Calculated properties

* Sc3GaO (space group No. 15): HISS density of states within about 0.2 eV of the Fermi level 0.295 states/eV per atom, energy relative to the Pm-3m structure 6.18 meV/atom
* IrCo2 (space group No. 227): BEEF-vdW density of states within about 0.2 eV of the Fermi level 1.251 states/eV per atom, spin polarisation near the Fermi level -77.94 %, shear modulus (Hill average) 89.19 GPa, Young's modulus (Hill average) 237.1 GPa, elastic constant C11 342.4 GPa, elastic constant C12 175.9 GPa
* HfZrTaS6 (space group No. 146), on the lattice of HfZrTaSe6: PBEsol density of states within about 0.2 eV of the Fermi level 0.534 states/eV per atom
* SrLa2Ni3Ag3 (space group No. 189): r2SCAN density of states within about 0.2 eV of the Fermi level 0.459 states/eV per atom
* CrPt5 (space group No. 123), -1% biaxial strain in the (001) plane: PBEsol density of states within about 0.2 eV of the Fermi level 1.201 states/eV per atom, spin polarisation near the Fermi level 2.87 %, largest spin moment on one atom 0.309 μB, energy relative to the unstrained cell 3.689 meV/atom, mean in-plane stress, positive in tension -4.426 GPa
* Ni3Sn (space group P63/mmc): r2SCAN density of states within about 0.2 eV of the Fermi level 0.562 states/eV per atom
* CuPd5 (space group No. 155): r2SCAN density of states within about 0.2 eV of the Fermi level 1.810 states/eV per atom
* Fe5Sn (space group No. 65): WC density of states within about 0.2 eV of the Fermi level 0.947 states/eV per atom, spin polarisation near the Fermi level -36.36 %, largest spin moment on one atom 2.550 μB
* Ta2TiSiC4 (space group No. 156): vdW-DF-C09 density of states within about 0.2 eV of the Fermi level 0.474 states/eV per atom
* CrCo2Ge Heusler alloy, -1.5% biaxial strain in the (110) plane: PBEsol density of states within about 0.2 eV of the Fermi level 0.602 states/eV per atom, mean Fermi velocity 1.915 10⁵ m/s, spin polarisation near the Fermi level 96.70 %, largest spin moment on one atom 2.075 μB, magnetocrystalline anisotropy (positive for an easy axis) 0.001 meV/atom, magnetocrystalline anisotropy per volume (positive for an easy axis) 0.009 MJ/m³
* U2O2Cl5 (space group Cmmm): LDA+U (remark: doubtful) density of states within about 0.2 eV of the Fermi level 0.494 states/eV per atom, spin polarisation near the Fermi level 100 %
* MnCo4Al2Cd (space group No. 47): r2SCAN+rVV10 density of states within about 0.2 eV of the Fermi level 0.468 states/eV per atom, spin polarisation near the Fermi level 20.82 %, largest spin moment on one atom 3.059 μB
* MgNi5Sn (space group No. 123): r2SCAN density of states within about 0.2 eV of the Fermi level 1.050 states/eV per atom
* Cu3Au-type PdCu3, -3% uniaxial strain along [111]: vdW-DF2 density of states within about 0.2 eV of the Fermi level 0.349 states/eV per atom, mean Fermi velocity 7.223 10⁵ m/s, energy relative to the unstrained cell 5.186 meV/atom, uniaxial stress, positive in tension -3.858 GPa
* Fe2MnPd (space group No. 225): PBEsol+SOC density of states within about 0.2 eV of the Fermi level 1.053 states/eV per atom, largest spin moment on one atom 3.038 μB, largest orbital moment on one atom, in size 0.068 μB
* Fe2TeSeS2 (space group No. 6): LAK density of states within about 0.2 eV of the Fermi level 0.108 states/eV per atom
* NiCuPTe2 (space group No. 36): r2SCAN density of states within about 0.2 eV of the Fermi level 0.442 states/eV per atom
* WRu3CoSi5 (space group No. 99): HSE06 density of states within about 0.2 eV of the Fermi level 0.379 states/eV per atom
* AuSnBi (space group No. 5): PBEsol density of states within about 0.2 eV of the Fermi level 0.443 states/eV per atom
* La2Sc2HfZrPt4 (space group No. 21): r2SCAN density of states within about 0.2 eV of the Fermi level 0.771 states/eV per atom, shear modulus (Hill average) 27.82 GPa, Young's modulus (Hill average) 77.08 GPa, Poisson's ratio (Hill average) 0.385, longitudinal speed of sound in a polycrystal 3.816 km/s, transverse speed of sound in a polycrystal 1.649 km/s
* PdTe2 (space group No. 164): HSE06 density of states within about 0.2 eV of the Fermi level 0.370 states/eV per atom, mean Fermi velocity 6.704 10⁵ m/s
* CrPt4Ni3 (space group I4/mmm), -3.6% uniaxial strain along [001], other dimensions held: PBEsol density of states within about 0.2 eV of the Fermi level 1.453 states/eV per atom, spin polarisation near the Fermi level 5.26 %, largest spin moment on one atom 1.998 μB, magnetocrystalline anisotropy (positive for an easy axis) -0.214 meV/atom, magnetocrystalline anisotropy per volume (positive for an easy axis) -2.747 MJ/m³, orbital moment of the most magnetic element 0.067 μB
* HfTiRuNi (space group No. 99): r2SCAN density of states within about 0.2 eV of the Fermi level 0.772 states/eV per atom, mean Fermi velocity 3.522 10⁵ m/s
* Pd6AuCu (space group P4/mmm), +2.4% uniaxial strain along [001], other dimensions held: r2SCAN density of states within about 0.2 eV of the Fermi level 1.009 states/eV per atom, energy relative to the unstrained cell 5.687 meV/atom, uniaxial stress, positive in tension 4.877 GPa